- VRb2F2Cl4 (C2/m), substitutional sulfur on the chlorine site (S_Cl) (site 1 of 2), 1 in 16: DFT (PBEsol) total magnetization of the cell 3 μB, highest spin moment of any atom 0.762 μB
- Al4GaInP6 (P3m1), neutral indium on the phosphorus site (In_P) (site 5 of 6), 36-atom cell: r2SCAN meta-GGA (remark: doubtful: the moment doesn't fit the electron count, so bands are partly filled on this k-mesh) total magnetization of the cell 1.75 μB, highest spin moment of any atom 0.243 μB
- Zn2MgTe3 (Cmc2_1), neutral vacancy on the magnesium sublattice (V_Mg), 24-atom cell: r2SCAN+rVV10 (remark: doubtful: the moment doesn't fit the electron count, so bands are partly filled on this k-mesh) total magnetization of the cell 1.299 μB, highest spin moment of any atom 0.185 μB
- Ta2O5 (Cmmm), Te substituting for Ta, 12.5% Te: r2SCANh (remark: doubtful) total magnetization of the cell 0.000 μB, highest spin moment of any atom 0.000 μB
- C40 CrSi2 (P6_222), substitutional tellurium on the silicon site (Te_Si), 1 in 18: PBEsol+U (remark: doubtful: the moment doesn't fit the electron count, so bands are partly filled on this k-mesh) total magnetization of the cell 13.59 μB, highest spin moment of any atom 1.984 μB
- Ba3SrTa2O9 (P-3m1), Zn substituting for Ta, 1 in 4: optPBE-vdW total magnetization of the cell 3 μB, highest spin moment of any atom 0.520 μB
- BiCu2KCl6 (R-3), neutral vacancy on the bismuth sublattice (V_Bi), 40-atom cell: r2SCAN+D4 total magnetization of the cell 3 μB, highest spin moment of any atom 0.348 μB
- ilmenite-type TiNiO3, substitutional tellurium on the titanium site (Te_Ti), 1 in 8: r2SCAN+rVV10 (remark: not the ground state) total magnetization of the cell 16 μB, highest spin moment of any atom 1.654 μB
- Al2NP (Pmn2_1), neutral vacancy on the nitrogen sublattice (V_N), 32-atom cell: DFT-LDA (remark: doubtful: the moment doesn't fit the electron count, so bands are partly filled on this k-mesh) total magnetization of the cell 0.630 μB, highest spin moment of any atom 0.163 μB
- SnCoCuS4 (Imma), substitutional iron on the cobalt site (Fe_Co), 1 in 4: r2SCAN+rVV10 (remark: doubtful: the run may have ended in a false, metastable or unconverged electronic or spin state) total magnetization of the cell 3 μB, highest spin moment of any atom 2.826 μB
- Mo2SSe2Te, substitutional antimony on the tellurium site (Sb_Te) in a sheet, 25% Sb: DFT-LDA (remark: doubtful: the moment doesn't fit the electron count, so bands are partly filled on this k-mesh) total magnetization of the cell 0.573 μB, highest spin moment of any atom 0.103 μB
- CuCNS (P6_3mc), substitutional aluminum on the copper site (Al_Cu), 1 in 18: DFT (PBEsol) total magnetization of the cell 2 μB, highest spin moment of any atom 0.100 μB